Calculated properties

Compound & Space group & Functional & Lowest optical phonon at the zone centre (negative if imaginary) [cm⁻¹] \\
\hline
Hf2NbC2N & P3m1 & DFT (r2SCAN) & 102.3 \\